1. Ag₂Al₂STe₃ (C2): rMS-RPBEl (remark: doubtful: it includes the strain energy of another functional's geometry) E_form -0.43 eV per atom
2. TaSiTe (P4/nmm): DFT-LDA (remark: doubtful: it includes the strain energy of another functional's geometry) E_form -0.43 eV per atom
3. CuTaNbSb3 (I212121): WC (remark: doubtful: it includes the strain energy of another functional's geometry) E_form -0.09 eV per atom
4. Mg₃MoN₄ (C2/m): AM05 (remark: doubtful: it includes the strain energy of another functional's geometry) E_form -0.91 eV per atom
5. Ta2W3CrN6 (C2/m): DFT (PBEsol) E_form -0.70 eV per atom
6. Ca₅AuZn₄ (P4/mmm): hybrid DFT (HSE06) (remark: doubtful: it includes the strain energy of another functional's geometry) E_form -0.29 eV per atom
7. TaW₂ (C2/m): DFT (PBEsol) E_form -0.09 eV per atom
8. CsSnBi (P6₃mc): DFT (PBEsol) E_form -0.30 eV per atom